Calculated properties

We ran ωB97X-D3(BJ) on gaseous HfF4(OMe2) (name: (dimethyl ether)tetrafluorohafnium) and found that its minimum Hf–F distance between central atom and ligand is 1.915 Å, its maximum centre-to-ligand Hf–F distance is 1.928 Å, its Hf–O distance is 2.330 Å, its smallest F–Hf–F valence angle is 99 deg, its largest F–Hf–F bond angle is 120 deg and its smallest F–Hf–O valence angle is 80 deg.